| crystal | case | theory | remark | result |
|---|---|---|---|---|
| isolated Ar⁰–Hf⁰ atom pair | lowest electronic state found, relative to the separate atoms | scalar-relativistic r2SCAN | not checked against measurements | two-body interaction energy at 0.3 Å separation 7536.2 eV; two-body interaction energy at 0.35 Å separation 5028.0 eV; two-body interaction energy at 0.4 Å separation 3474.3 eV; two-body interaction energy at 0.45 Å separation 2440.0 eV; two-body interaction energy at 0.5 Å separation 1743.3 eV; two-body interaction energy at 0.6 Å separation 953.0 eV |
| isolated H⁰–In⁰ atom pair | lowest electronic state found, relative to the separate atoms | scalar-relativistic CCSD(T) | not checked against measurements | two-body interaction energy at 0.25 Å separation 647.4 eV; two-body interaction energy at 0.3 Å separation 440.2 eV; two-body interaction energy at 0.35 Å separation 305.5 eV; two-body interaction energy at 0.4 Å separation 215.6 eV; two-body interaction energy at 0.45 Å separation 155.0 eV; two-body interaction energy at 0.5 Å separation 113.6 eV |
| an isolated pair of neutral Zr and I atoms | lowest electronic state found, relative to the separate atoms | scalar-relativistic LDA | not checked against measurements | two-body interaction energy at 0.8 Å separation 613.5 eV; two-body interaction energy at 0.9 Å separation 388.7 eV; two-body interaction energy at 1 Å separation 257.1 eV; two-body interaction energy at 1.1 Å separation 173.9 eV; two-body interaction energy at 1.2 Å separation 118.6 eV; two-body interaction energy at 1.3 Å separation 81.19 eV |
| an isolated pair of neutral H and Hg atoms | lowest electronic state found, relative to the separate atoms | scalar-relativistic ωB97M-V | not checked against measurements | two-body interaction energy at 0.07 Å separation 8613.5 eV; two-body interaction energy at 0.1 Å separation 4899.7 eV; two-body interaction energy at 0.125 Å separation 3343.9 eV; two-body interaction energy at 0.15 Å separation 2383.7 eV; two-body interaction energy at 0.2 Å separation 1324.2 eV; two-body interaction energy at 0.25 Å separation 813.5 eV |
| isolated H⁰–Cs⁰ atom pair | lowest electronic state found, relative to the separate atoms | scalar-relativistic ωB97M-V | not checked against measurements | two-body interaction energy at 1.2 Å separation 7.915 eV; two-body interaction energy at 1.3 Å separation 5.254 eV; two-body interaction energy at 1.4 Å separation 3.332 eV; two-body interaction energy at 1.5 Å separation 1.908 eV; two-body interaction energy at 1.6 Å separation 0.836 eV; two-body interaction energy at 1.8 Å separation -0.598 eV |
| isolated Ru⁰–Au⁰ atom pair | lowest electronic state found, relative to the separate atoms | scalar-relativistic MP2 | not checked against measurements | two-body interaction energy at 0.4 Å separation 7866.4 eV; two-body interaction energy at 1 Å separation 262.5 eV; two-body interaction energy at 1.1 Å separation 163.3 eV; two-body interaction energy at 1.2 Å separation 103.2 eV; two-body interaction energy at 1.3 Å separation 65.77 eV; two-body interaction energy at 1.4 Å separation 41.55 eV |
| an isolated pair of neutral Sn and Hg atoms | lowest electronic state found, relative to the separate atoms | scalar-relativistic r2SCAN | not checked against measurements | two-body interaction energy at 0.9 Å separation 526.6 eV; two-body interaction energy at 1 Å separation 336.3 eV; two-body interaction energy at 1.1 Å separation 219.3 eV; two-body interaction energy at 1.2 Å separation 143.7 eV; two-body interaction energy at 1.3 Å separation 93.39 eV; two-body interaction energy at 1.4 Å separation 60.48 eV |
| an isolated pair of neutral B and Ba atoms | lowest electronic state found, relative to the separate atoms | scalar-relativistic r2SCAN | not checked against measurements | two-body interaction energy at 1 Å separation 62.48 eV; two-body interaction energy at 1.1 Å separation 40.99 eV; two-body interaction energy at 1.2 Å separation 26.53 eV; two-body interaction energy at 1.3 Å separation 17.06 eV; two-body interaction energy at 1.4 Å separation 10.89 eV; two-body interaction energy at 1.5 Å separation 6.783 eV |